Computed values

[transition-state theory on rev-vdW-DF2//r2SCAN+rVV10] a-SiO2 (4.1 OH/nm²), reaction [C8H17O3P]H* + MoCl5 → [C8H17O3P]MoCl4* + HCl at a full inhibitor layer of octylphosphonic acid (bound by OctPO3H2 + OH* → PC8H18O3* + H2O; 4.1 per nm²), less one molecule per cell,, 1.45 nm² cell, gas at 10 Pa (remark: not checked against measurements; a chelated product may be lower; from a constrained structure, not a true saddle; one patch of a glass that a learned potential made; the products lie above the transition state; the reference layer relaxed to a lower form; the slab has a lower form; with estimated vibrations): base-10 logarithm of the per-site net rate in s⁻¹ at 250 °C, assuming no competing reactions = -7.5, base-10 logarithm of the per-site net rate in s⁻¹ at 400 °C, assuming no competing reactions = -5.9, base-10 logarithm of the per-site net rate in s⁻¹ at 550 °C, assuming no competing reactions = -5.0
[transition-state theory on rev-vdW-DF2//r2SCAN+rVV10] bare (111) face of copper, (cyclopentadienyl)tris(dimethylamido)hafnium adsorbed on a full inhibitor layer of (dimethylamino)dimethyl(octyl)silane (bound by SiMe2(nOct)(NMe2) → SiC12H28N* + ½ H2; 1.3 per nm²), 1.48 nm² cell (remark: not checked against measurements; with estimated vibrations): log10 of the rate constant for non-dissociative desorption in s⁻¹ at 150 °C = 12.3
[transition-state theory on HSE06-D3(BJ)//r2SCAN+rVV10] native oxide of molybdenum, modeled as amorphous MoO3 with 4.1 OH per nm², reaction Ru(EtCp)2 → C14H17Ru* + H* (by C-H scission, and then H2O leaves to the gas; Ru(EtCp)2 = bis(ethylcyclopentadienyl)ruthenium) at a full inhibitor layer of (dimethylamino)trimethylsilane (bound by SiMe3(NMe2) + H* → SiC3H9* + C2H7N; 2.7 per nm²), 1.46 nm² cell, gas at 10 Pa (remark: not checked against measurements; from a constrained structure, not a true saddle; one patch of a glass that a learned potential made; with estimated vibrations): base-10 logarithm of the per-site net rate in s⁻¹ at 150 °C, assuming no competing reactions = -12.3, base-10 logarithm of the per-site net rate in s⁻¹ at 250 °C, assuming no competing reactions = -10.1, base-10 logarithm of the per-site net rate in s⁻¹ at 350 °C, assuming no competing reactions = -8.6
[transition-state theory on ωB97M-V//r2SCAN+rVV10] a-HfO2 (6.7 OH/nm²), reaction O-H* + B2H6 → O-B2H5* + H2, 1.19 nm² cell, gas at 10 Pa (remark: r2SCAN+rVV10 missed its lab check on sticking probabilities; a lower path may exist; one patch of a glass that a learned potential made; other bonds change too): base-10 logarithm of the per-site net rate in s⁻¹ at 150 °C, assuming no competing reactions = -5.0, base-10 logarithm of the per-site net rate in s⁻¹ at 250 °C, assuming no competing reactions = -4.1, base-10 logarithm of the per-site net rate in s⁻¹ at 350 °C, assuming no competing reactions = -3.4, base-10 logarithm of the per-site net rate in s⁻¹ at 450 °C, assuming no competing reactions = -2.9
[r2SCAN+rVV10] clean TiN(100) surface, reaction Mo(cht)(CO)3 → C10H7MoO3* + H* (by C-H scission, on the surface's metal atoms; Mo(cht)(CO)3 = tricarbonyl(cycloheptatriene)molybdenum) at a full inhibitor layer of ethanol (bound by EtOH → C2H5O* + ½ H2; 6.7 per nm²), less one molecule per cell,, 1.78 nm² cell (remark: not checked against measurements): ΔETS (vs. separated reactants) = 1.77 eV, ΔE‡ (from the adsorbed state) = 2.44 eV, ΔE‡ shift of the TS level by the inhibitor (inhibited − uninhibited, best site on each) = 2.48 eV
[r2SCAN+rVV10] bare cubic TaN(100), distorted, reaction MoO2Cl2 → MoO2Cl* + Cl* at a full inhibitor layer of bis(dimethylamino)dimethylsilane (bound by SiMe2(NMe2)2 → SiC4H12N* + C2H6N*; 1.3 per nm²), 1.54 nm² cell (remark: not checked against measurements; from a constrained structure, not a true saddle; its electronic state is in doubt; the ideal slab's distortion is peculiar to this cell): ΔETS (vs. separated reactants) = -6.02 eV, ΔE‡ shift of the TS level by the inhibitor (inhibited − uninhibited, best site on each) = -0.09 eV
[r2SCAN+rVV10] bare (111) face of iridium, reaction MoCl5 → MoCl4* + Cl* at a full inhibitor layer of aniline (bound by aniline → aniline*; 1.3 per nm²), less one molecule per cell,, 1.59 nm² cell: qB(reacting Mo, TS) from Bader charge analysis = 1.62 e, qB(reacting Cl, TS) from Bader charge analysis = -0.45 e
[r2SCAN+rVV10] Ge(100) (2×1) reconstructed surface with every dimer atom capped by one H, reaction Ge-H* + MoF6 → Ge-MoF5* + HF, 1.28 nm² cell: newly formed Mo-Ge bond length in the product = 2.64 angstrom